Simulation summary

* hexagonal rubidium perchlorate (P6222): G0W0 from r2SCAN theoretical band gap by G0W0 9.84 eV
* trigonal yttrium oxycyanamide (P-3m1): G0W0 from r2SCAN theoretical band gap by G0W0 5.97 eV
* Hg2Ta2O7 (Fd-3m): G0W0 from r2SCAN theoretical band gap by G0W0 2.06 eV [experiment: band gap 1.8 eV (n-type electrode)]
* hexagonal lanthanum oxysulfide: G0W0 from r2SCAN theoretical band gap by G0W0 4.68 eV
* triclinic Na2InGaGe4N8 (P1): G0W0 from r2SCAN theoretical band gap by G0W0 3.13 eV
* monoclinic K2TiSeS2 (C2/c): G0W0 from r2SCAN theoretical band gap by G0W0 2.51 eV
* Mg3HfBe2B26 (P-1): G0W0 from r2SCAN theoretical band gap by G0W0 1.09 eV
* zinc-blende GaP (F-43m): G0W0 from r2SCAN theoretical band gap by G0W0 2.40 eV [experiment: band gap 2.3 eV (p-type)]
* monoclinic KNa3Ga4Te8 (Cc): G0W0 from r2SCAN theoretical band gap by G0W0 2.29 eV
* Cs2LiMgAsTe (P21/m): G0W0 from r2SCAN theoretical band gap by G0W0 2.76 eV
* monoclinic BiZn6IO8F8 (P2/m): G0W0 from r2SCAN theoretical band gap by G0W0 3.09 eV
* rhombohedral GaSnS3Cl (R-3): G0W0 from r2SCAN theoretical band gap by G0W0 3.03 eV
* cubic barium aluminum tantalate (Fm-3m): G0W0 from r2SCAN theoretical band gap by G0W0 5.74 eV
* cubic rubidium auride (F-43m): G0W0 from r2SCAN theoretical band gap by G0W0 5.23 eV
* Bi12GeO20 (I23): G0W0 from r2SCAN theoretical band gap by G0W0 3.82 eV [experiment: optical gap 3.0 eV (absorption edge, approximate)]
* triclinic Ta2WMo2O14 (P-1): G0W0 from r2SCAN theoretical band gap by G0W0 3.64 eV
* rhombohedral Ba2NdSbO6 (R-3): G0W0 from r2SCAN (remark: 4f levels left out) theoretical band gap by G0W0 6.33 eV
* bismoclite (bismuth oxychloride): G0W0 from r2SCAN theoretical band gap by G0W0 4.03 eV [experiment: band gap 3.19 eV (indirect)]
* trigonal Cs2Ba2SrO4 (P3m1): G0W0 from r2SCAN theoretical band gap by G0W0 2.95 eV
* monoclinic HgCdZn(SH)S2Cl (P21/m): G0W0 from r2SCAN theoretical band gap by G0W0 2.87 eV
* rhombohedral NaLaTe2 (R-3m): G0W0 from r2SCAN theoretical band gap by G0W0 2.42 eV
* monoclinic Cs2CaZrO4 (P2/c): G0W0 from r2SCAN theoretical band gap by G0W0 4.69 eV
* rhombohedral TlIn2Ga2O6(AsO4) (R-3): G0W0 from r2SCAN theoretical band gap by G0W0 2.91 eV
* rhombohedral Bi3InO6 (R-3): G0W0 from r2SCAN theoretical band gap by G0W0 3.57 eV